VCsBr6 in F-43m was studied in HSE06, where its calculated smallest direct gap equals 1.384 eV.